crystal & case & theory & remark & result \\
\hline
vacuum-separated Hf₀.₅Zr₀.₅O₂ (101) slab containing 6 cation planes and constructed from the tetragonal structure (space group P42/nmc) & indexed on a 3.6 × 3.6 × 5.2 Å cell, Hf and Zr in alternate planes, with 2 H2O taken up on each face, doped with 2 Gd for Hf and 1 O vacancy per 45 Å² cell, dopants in the outermost cation layer at the face with the higher vacuum level before doping & r²SCAN+rVV10 & not checked against measurements; sensitive to the arrangement of H & doping-induced change in the vacuum-level step (face with the higher undoped vacuum level minus face with the lower) -1.66 eV \\
a free-standing (001) film of 6 cation layers cut from polar orthorhombic (Pca21) ZrO2 & polar axis c, 1×2 cell, with 2 × (OH⁻ added on the positive face and H⁺ added on the negative face), doped with 1 Ta for Zr and 1 N for O per 53 Å² cell, dopants in the outermost cation layer at the polarization's positive face & r²SCAN+rVV10 & not checked against measurements; includes a lasting rearrangement of the host; sensitive to the arrangement of H & vacuum-level offset of the doped film minus that of the undoped film (positively polarized surface relative to negatively polarized surface) -0.12 eV \\
freestanding ZrO₂ membrane with (001) faces and 6 cation layers, derived from the polar oIII polymorph (Pca2_1) & P along c, 1×2 supercell, 2 × (OH⁻ on the P+ face, H⁺ on the P− face), 1 La_Zr and 1 F_O per 53 Å² cell, dopants in the surface cation layer of the P− face & r²SCAN+rVV10 & not checked against measurements; sensitive to the arrangement of H & vacuum-level offset of the doped film minus that of the undoped film (positively polarized surface relative to negatively polarized surface) -0.11 eV \\
a free-standing (111) film of 6 cation layers cut from polar orthorhombic (Pca21) Hf0.5Zr0.5O2 & polar axis c, Hf and Zr in alternate planes, with 1 × (OH⁻ added on the positive face and H⁺ added on the negative face), doped with 2 La for Hf and 1 O vacancy per 45 Å² cell, dopants in the outermost cation layer at the polarization's negative face & LDA on r²SCAN+rVV10 geometries & not checked against measurements; sensitive to the arrangement of H & vacuum-level offset of the doped film minus that of the undoped film (positively polarized surface relative to negatively polarized surface) 0.60 eV \\
7-cation-layer free-standing (0001) slab of hexagonal wurtzite ZnO (P63mc) & 2×2 cell, with 2 × (OH⁻ added on the positive face and H⁺ added on the negative face), doped with 1 In for Zn and 1 N for O per 36 Å² cell, dopants in the outermost cation layer at the polarization's negative face & r²SCAN on r²SCAN+rVV10 geometries & not checked against measurements; sensitive to the arrangement of H & vacuum-level offset of the doped film minus that of the undoped film (positively polarized surface relative to negatively polarized surface) -0.39 eV \\
vacuum-separated ZrO₂ (101) slab containing 6 cation planes and constructed from the tetragonal structure (space group P42/nmc) & indexed on a 3.6 × 3.6 × 5.2 Å cell, with 2 H2O taken up on each face, doped with 2 Al for Zr and 1 O vacancy per 45 Å² cell, dopants in the second cation layer & r²SCAN on r²SCAN+rVV10 geometries & not checked against measurements; includes a lasting rearrangement of the host; sensitive to the arrangement of H & doping-induced change in the vacuum level difference (dopant-side surface minus opposite surface) -0.97 eV \\
a free-standing (111) film of 6 cation layers cut from polar orthorhombic (Pca21) ZrO2 & polar axis c, 1×2 cell, with 2 × (OH⁻ added on the positive face and H⁺ added on the negative face), doped with 1 Si for Zr per 92 Å² cell, dopants in the middle layers & LDA on r²SCAN+rVV10 geometries & not checked against measurements; sensitive to the arrangement of H; its sign can depend on which middle layer the dopants took & vacuum-level offset of the doped film minus that of the undoped film (positively polarized surface relative to negatively polarized surface) -0.37 eV \\
a free-standing (111) film of 6 cation layers cut from polar orthorhombic (Pca21) ZrO2 & polar axis c, with 1 × (OH⁻ added on the positive face and H⁺ added on the negative face), doped with 2 N for O and 1 O vacancy per 46 Å² cell, dopants in the middle layers & LDA on r²SCAN+rVV10 geometries & not checked against measurements; the doped film is only metastable; sensitive to the arrangement of H; its sign can depend on which middle layer the dopants took & vacuum-level offset of the doped film minus that of the undoped film (positively polarized surface relative to negatively polarized surface) 0.17 eV \\
freestanding ZrO₂ membrane with (001) faces and 6 cation layers, derived from the polar oIII polymorph (Pca2_1) & polar axis [001], 1×2 slab with 2 OH⁻ added to the positively poled face and 2 H⁺ to the negatively poled face, 2 Zr replaced by Gd and 1 O removed per 53 Å² cell, Gd in the outermost cation layer of the negatively poled face & r²SCAN+rVV10 & not checked against measurements; includes a lasting rearrangement of the host; sensitive to the arrangement of H & vacuum-level offset of the doped film minus that of the undoped film (positively polarized surface relative to negatively polarized surface) -0.82 eV \\